At the r2SCAN+rVV10 level, SrAg2SiSe4 [I222] shows a density of 5.47 g/cm³, an energy above competing phases of -2 meV/atom and a cohesive energy of 3.85 eV/atom.

At the r2SCAN+U, scaled to measurement level, CaLa2HfO6 [P21/c] shows an energy of Mn²⁺'s emission from r2SCAN+U of 1.89 eV.

At the r²SCAN level, ZnTa3S6 [P6322] shows a volume of 18.1 Å³ per atom.

According to r²SCAN, the (201) surface of Ti2Fe2Os2AlSb [P-4m2] (no spin) (remark: may be polar) has a surface energy of 2.84 J/m².

According to HSE06, Sr7BeTa32O88 [P1] has a calculated band gap of 5.05 eV.

According to r²SCAN, La6Nd4Ir23 [C2/m] has a density of 15.65 g/cm³ and a states at Fermi level of 0.582 per eV per atom.

According to r²SCAN, Ba3LaHf2Zr2O12 [R-3] has a density of 7.34 g/cm³, an energy above competing phases of 58 meV/atom, a cohesive energy of 6.98 eV/atom and a states at Fermi level of 0.21 per eV per atom.

According to r²SCAN, the (11-24) surface of KAuTe [P63/mmc] has a surface energy of 0.24 J/m².